Computed values

When Te-doped InP (F-43m, 6.25% of P sites substituted, 1.2×10²¹ cm⁻³) (periodic array of neutral dopants, at the undoped r2SCAN+rVV10 lattice, no spin-orbit coupling) is calculated with LAK on r2SCAN geometries (remark: not checked against measurements), the Fermi level above the conduction band edge (undoped host with as many electrons in rigid bands) is 0.910 eV and the density of states at the Fermi level (undoped host with as many electrons in rigid bands) is 8.1e+21 per eV per cm³.
We ran optB88-vdW//rev-vdW-DF2 on the surface dissociation step IrH(PF3)4* + * → Ir(PF3)4* + H* on Al/Ir-terminated IrAl(110) (remark: the same calculation in rev-vdW-DF2 missed its lab check; no saddle, as the path falls straight to the products; further bonds break past the saddle) and found that its energy of the proposed path's top above the adsorbed reactant is 0.49 eV and its energy of the proposed path's top relative to the gas-phase reactant is -0.29 eV.